Computed values

Calculations on TiN(001) on B-terminated AlB$_2$(10$\bar{1}$4) with r2SCAN+rVV10 (remark: this method failed its lab check) yield a work of separation of 1.69 J/m², an effective work of adhesion min(W$_{sep}$, 2γ_metal) of 1.69 J/m² and an angle of contact of 93 degrees.
With r2SCAN+rVV10 with HSE06 band edges, we obtain for P4$_2$/m PdS(001) with a F$\bar{4}$3m SiC(110) overlayer a valence-band edge of SiC above that of PdS of -0.41 eV and a conduction-band edge of SiC above that of PdS of 0.93 eV.
With r2SCAN+rVV10 with HSE06 band edges, we obtain for Fm-3m ZrO2(110) on Pnnm RuP2(010) a valence-band edge of ZrO$_2$ above that of RuP$_2$ of -2.73 eV and a conduction-band edge of ZrO$_2$ above that of RuP$_2$ of 1.22 eV.
With r²SCAN, we obtain for Pt2Sn3 on AlN(0001) an interface energy of 1.79 J/m².
Calculations on Ga(010) on α-silicon nitride-type Si$_3$N$_4$(10$\bar{1}$0) with r2SCAN+rVV10 yield an equilibrium interfacial distance d$_0$ of 2.10 angstrom.
Calculations on the In$_x$Ga$_{1-x}$P (x = 0.375)/Al$_x$Ga$_{1-x}$As (x = 0.625) interface, coherently strained to (001)-oriented GaAs with HSE06+SOC yield a conduction-band edge of Al$_{0.625}$Ga$_{0.375}$As above that of In$_{0.375}$Ga$_{0.625}$P of 0.095 eV, a valence-band edge of In$_{0.375}$Ga$_{0.625}$P above that of Al$_{0.625}$Ga$_{0.375}$As of -0.091 eV, a calculated band gap E$_g$ of In$_{0.375}$Ga$_{0.625}$P of 1.951 eV and a calculated band gap E$_g$ of Al$_{0.625}$Ga$_{0.375}$As of 1.955 eV.
With r2SCAN+rVV10, we obtain for Cmce Ga(001) on P63mc ZnS(0001)A [4H polytype] (remark: this method failed a lab check: work of separation) a work of separation of 0.96 J/m².
With r2SCAN+rVV10 with HSE06 band edges, we obtain for Cmcm YSi(001)/I$\bar{4}$3d Sc$_4$C$_3$(110) (remark: this method failed a lab check: a barrier's change between two metals on one substrate) a Schottky barrier height for electrons of 0.91 eV and a Schottky barrier height for holes of 0.06 eV.
With r2SCAN+rVV10, we obtain for the Im$\bar{3}$m Mo(100)/R$\bar{3}$m SrCeN$_2$(10$\bar{1}$4) interface (remark: this method failed a lab check: work of separation) a work of separation of 2.46 J/m².
Calculations on CuZn in contact with ZnO(0001) with r2SCAN with HSE06 band edges (remark: this method failed its lab check) yield a Schottky barrier height for electrons of 0.11 eV and a Schottky barrier height for holes of 2.39 eV.
With r2SCAN+rVV10, we obtain for the Pm$\bar{3}$m YAg(110)/P2$_1$/c As$_2$S$_3$(010) interface a shortest interatomic distance across the interface of 2.46 angstrom and an interface dipole Δ of -1.34 eV.
Calculations on Sb(0001) on Ta$_3$N$_5$(011) with r2SCAN+rVV10 (remark: this method failed its lab check) yield a work of separation of 0.42 J/m², an effective work of adhesion min(W$_{sep}$, 2γ_metal) of 0.42 J/m² and an angle of contact of 67 degrees.
With r2SCAN+rVV10, we obtain for a Mo$_x$W$_{1-x}$S$_2$ (x = 0.75)/HfS$_2$ van der Waals heterostructure an interlayer binding energy of 15.86 meV/Å², an interlayer distance d of 3.325 angstrom and an interface dipole Δ of -0.027 eV.
With r2SCAN with hybrid band edges, we obtain for the GaN–Al$_{0.9}$B$_{0.1}$O$_{1.5}$ interface (remark: a learned potential made the glass) a valence-band edge of GaN above that of Al$_{0.9}$B$_{0.1}$O$_{1.5}$ of 1.571 eV.
Calculations on the I4/mmm Hf$_3$Te$_2$(001)/Pbcm TlF(100) interface with r2SCAN+rVV10 yield a shortest interatomic distance across the interface of 3.85 angstrom and an interface dipole Δ of -0.04 eV.
With r²SCAN, we obtain for Ag in contact with 3C-SiC(110) an interface energy of 2.60 J/m².
Calculations on P3121 GeO2(10-10) on Pmc21 AlGaN2(100) [wurtzite (11-20)] with r2SCAN+rVV10 with HSE06 band edges yield a valence-band edge of GeO$_2$ above that of AlGaN$_2$ of -1.20 eV and a conduction-band edge of GeO$_2$ above that of AlGaN$_2$ of -0.16 eV.
With r2SCAN+rVV10 with HSE06 band edges, we obtain for F$\bar{4}$3m SiC(110) with a Pa$\bar{3}$ RuTe$_2$(100) overlayer a valence-band edge of RuTe$_2$ above that of SiC of 0.58 eV and a conduction-band edge of RuTe$_2$ above that of SiC of -0.95 eV.
Calculations on Pnma PdGe(101) on P63/mmc Sr(10-10) with r2SCAN+rVV10 yield a work of separation of 2.22 J/m², a shortest interatomic distance across the interface of 2.87 angstrom and a Φ(PdGe) − Φ(Sr) of 2.25 eV.
With a dielectric-dependent hybrid+SOC, we obtain for the NaTaO$_3$/KTaO$_3$ interface, coherently strained to (001)-oriented KTaO$_3$ (remark: this method failed a lab check: barrier for electrons) a conduction-band edge of KTaO$_3$ above that of NaTaO$_3$ of -0.330 eV.
With r²SCAN, we obtain for crystalline TiC on a ZrO$_2$ substrate (remark: a learned potential made the glass; this method failed its lab check) an effective metal work function of 4.911 eV.
Calculations on F-43m SiGe(110) on Fd-3m Si(110), fit 2 with HSE (remark: this method missed its lab check) yield a valence-band edge of SiGe above that of Si of 0.39 eV and a conduction-band edge of SiGe above that of Si of 0.28 eV. In the lab, the interface of Si with Si0.5Ge0.5 shows a valence band offset of 240 meV (Si0.5Ge0.5's edge is the higher, film, strained, on Si0.75Ge0.25 buffer, error 60 meV, in situ x-ray photoemission) and a conduction band offset of 60 meV (in size, film, 298 K, superlattice layers thicker than critical thickness, approximate, I-V transport).
Calculations on the F$\bar{4}$3m CdTe(110)/P6$_3$/mmc LiO(10$\bar{1}$2) interface with r2SCAN+rVV10 yield a work of separation of 0.70 J/m², a shortest interatomic distance across the interface of 2.27 angstrom and an interface dipole Δ of 0.59 eV.
Calculations on Hf(0001) on Sn-terminated SrSnO$_3$(010) with r2SCAN+rVV10 with HSE06 band edges (remark: the interface didn't stay intact) yield a Schottky barrier height for electrons of -0.10 eV.
With r2SCAN+rVV10, we obtain for Cu3Au(111) on GeO2(100) (rutile structure) (remark: this method failed a lab check: a work of adhesion's change between two substrates) a work of separation of 0.68 J/m², an effective work of adhesion min(W$_{sep}$, 2γ_metal) of 0.68 J/m² and an angle of contact of 126 degrees.
With r²SCAN, we obtain for Al in place of Si at the interface of Pt2Si(001) on Si(001) (1.69×10¹⁴ per cm²) (remark: an idealized interface; this method failed its lab check) an n-type Schottky barrier Φ$_{Bn}$ of 0.37 eV and a φ$_B$,p of 0.41 eV.
Calculations on WTeSe on Mo0.5W0.5S2 with r2SCAN+rVV10 yield an interlayer binding energy of 17.71 meV/Å², an interlayer distance d of 3.479 angstrom and an interface dipole Δ of -0.013 eV.
With r2SCAN with HSE06 band edges, we obtain for crystalline TiVN$_2$ on a HfSiO$_4$ substrate, with 4.5 O/nm² at the interface (remark: a learned potential made the glass; doubtful) a Schottky barrier height for holes of 2.835 eV.
Calculations on Fm-3m Cs2TeCl6(100) on Fm-3m RbBr(100) with r2SCAN+rVV10 with HSE06 band edges yield a valence-band edge of Cs$_2$TeCl$_6$ above that of RbBr of 0.32 eV and a conduction-band edge of Cs$_2$TeCl$_6$ above that of RbBr of -1.85 eV.
With r2SCAN+rVV10, we obtain for the C2/m Nb$_2$Se(100)/Fm$\bar{3}$m Rh(110) interface a work of separation of 3.39 J/m², a shortest interatomic distance across the interface of 2.51 angstrom and a Φ(Nb$_2$Se) − Φ(Rh) of -0.51 eV.
Calculations on the In$_x$Al$_{1-x}$As (x = 0.4375)/In$_x$Ga$_{1-x}$As (x = 0.625) interface, coherently strained to (110)-oriented InP with HSE06+SOC yield a conduction-band edge of In$_{0.625}$Ga$_{0.375}$As above that of In$_{0.4375}$Al$_{0.5625}$As of -0.610 eV, a valence-band edge of In$_{0.4375}$Al$_{0.5625}$As above that of In$_{0.625}$Ga$_{0.375}$As of -0.334 eV, a calculated band gap E$_g$ of In$_{0.4375}$Al$_{0.5625}$As of 1.497 eV and a calculated band gap E$_g$ of In$_{0.625}$Ga$_{0.375}$As of 0.553 eV.
Calculations on the Fd$\bar{3}$m NdPt$_2$(110)/Fm$\bar{3}$m NbN(100) interface with r2SCAN+rVV10 yield a work of separation of 2.23 J/m², a shortest interatomic distance across the interface of 2.20 angstrom and a Φ(NdPt$_2$) − Φ(NbN) of 0.77 eV.